Computed values

compound; case; method; remark; soft-mode fraction of the ionic dielectric tensor component ε_ion,cc
anatase TiO2 with 1 Sc for Ti and 1 V for Ti in 16 formula units; lowest arrangement found, stress-free, space group P1, the ideal anatase cell's axes a ≤ b; DFT (LDA); "the same calculation in r2SCAN+rVV10 missed its lab check; the cell is polar, so this may be a frozen ferroelectric's response"; 0.31